Computed values

1. Si: silicon with 4 Si added, in charge state +2, structure 7d0ed7: r2SCAN E_rel (start = 0) -0.81 eV
2. HfO2: the (−111) surface of monoclinic HfO2 with 1 N and 3 H added, and 2 O removed, structure 984987: r2SCAN E_rel (start = 0) -2.67 eV